Crystal, Case, Method, Remark, "log10 of the reverse rate coefficient in s⁻¹ per surface site at 300 °C, for unit coverages of the reacting species"
*MoF6 + *Si → *MoF5 + *SiF on Mo(321), -, harmonic transition-state theory on optB88-vdW//rev-vdW-DF2, "the same calculation in rev-vdW-DF2 missed its lab check on barriers; only an estimate, as no saddle converged; a reactant or product has no intact minimum", -11.8
*C2H5 → *CH3 + *CH2 on the Si-terminated (10-12) facet of TaSi2, -, harmonic transition-state theory on optB88-vdW//rev-vdW-DF2, the same calculation in rev-vdW-DF2 missed its lab check on barriers; the surface itself rearranges, -4.0
the reaction TiBr4* + AlI3* → AlBrI3* + TiBr3* on Al-terminated γ-TiAl(110), -, harmonic transition-state theory on rev-vdW-DF2, "this method missed its lab check on barriers; no saddle, as the path falls straight to the products; a reactant or product has no intact minimum", 3.5
CNH2* dissociation into NH2* and C* on the Co/Si-terminated CoSi(100) surface, -, harmonic transition-state theory on r2SCAN+rVV10//rev-vdW-DF2, the same calculation in rev-vdW-DF2 missed its lab check on barriers; the surface itself rearranges; the energy of spin polarization is rev-vdW-DF2's; the slab's lower magnetic state isn't used, 1.2
splitting of surface-bound Mo(NH) into surface-bound MoN and one hydrogen adatom on the (001) face of beta-Mo2N terminated by molybdenum and nitrogen, -, harmonic transition-state theory on rev-vdW-DF2, this method missed its lab check on barriers, 3.3
the reaction acac* → CH3CCHC(CH3)O* + O* on Al-terminated θ-CuAl2(001), acac: acetylacetonate, harmonic transition-state theory on RPBE//rev-vdW-DF2, -, 0.8
the reaction O2* → 2 O* on Ru(0001) precovered with 5.9 C2H5 per nm², 1.02 nm² cell, harmonic transition-state theory on rev-vdW-DF2, this method missed its lab check on clean surfaces' barriers; no saddle was found on the path, -20.6
reaction SiIN(CH3)2* → N(CH3)2* + SiI* on Si/Ti-terminated C54-TiSi2(131) (axes a < b < c), -, harmonic transition-state theory on rev-vdW-DF2, "this method missed its lab check on barriers; the surface itself rearranges; the barrier may be far too high, as the path may not begin at the reactant's lowest pose", 4.7
the reaction COH* → OH* + C* on Si-terminated tetragonal MoSi2(112), -, harmonic transition-state theory on RPBE//rev-vdW-DF2, the surface itself rearranges, -6.3
*N2H4 + *F → *NH2NH + *HF on Rh(111), -, harmonic transition-state theory on optB88-vdW//rev-vdW-DF2, the same calculation in rev-vdW-DF2 missed its lab check on barriers; a lower minimum than the products' lies just after the saddle, 9.9
N(CH3)3_ads → CH3N(CH2)CH3_ads + H_ads on aluminum-terminated Al3Ta(110), -, harmonic transition-state theory on r2SCAN+rVV10//rev-vdW-DF2, the same calculation in rev-vdW-DF2 missed its lab check on barriers; a lower minimum than the products' lies just after the saddle, 3.1
"W(110) surface reaction step N(CH3)2(s) + H2O2(s) → HN(CH3)2(s) + OOH(s), with (s) denoting an adsorbed surface species", -, harmonic transition-state theory on optB88-vdW//rev-vdW-DF2, "the same calculation in rev-vdW-DF2 missed its lab check on barriers; only an estimate, as no saddle converged; a reactant or product has no intact minimum", 6.0
SiF* → F* + Si* on Ni-terminated δ-Ni2Si(100) (b < a < c setting), -, harmonic transition-state theory on optB88-vdW//rev-vdW-DF2, the same calculation in rev-vdW-DF2 missed its lab check on barriers; the surface itself rearranges, 7.6
*IrH(CO)4 + *O → *IrH(CO)3 + *CO2 on Ir(111), -, harmonic transition-state theory on optB88-vdW//rev-vdW-DF2, "the same calculation in rev-vdW-DF2 missed its lab check on barriers; only an estimate, as no saddle converged; a reactant or product has no intact minimum", 5.7
reaction Al(CH3)3Cl* + RuCl(CO)3* → Ru(CH3)Cl(CO)3* + Al(CH3)2Cl* on the Al-terminated RuAl(100) surface, -, harmonic transition-state theory on RPBE//rev-vdW-DF2, -, 5.3